DFT results

r2SCAN+rVV10 run on slab model of the monoclinic HfO2 (010) surface (P21/c, free-standing, 5 cation layers), uncovered surfaces (remark: not checked against measurements; it may have no barrier to the lower form; only metastable) finished: surface stress along the cell's 5.09 Å edge (positive if tensile) = 1.34 N/m, surface stress perpendicular to the cell's 5.09 Å edge (positive if tensile) = 4.62 N/m, magnitude of the shear surface stress along the cell's 5.09 Å edge = 1.31 N/m